Ca2SeF2 in P-3m1 by r²SCAN => formation enthalpy -3.41 eV/atom
Mg2Sn5S5Se2 in R3m by BEEF-vdW => electronic DOS in a window of about ±0.4 eV centered on the Fermi energy 0.055 states/eV per atom
CaGa2Se2Te2 in Cccm, +3.6% biaxial strain in the (001) plane, other dimensions held by PET-OMAD-S (machine-learned potential) => elastic strain energy 17.38 meV atom⁻¹, avg. in-plane stress (+ = tension) 2.583 GPa
Mg6SnO8 in Fm-3m, +1.5% biaxial strain in the (001) plane by rigid-ion Morse (force field) => mean atomic volume 10.8 Å3/atom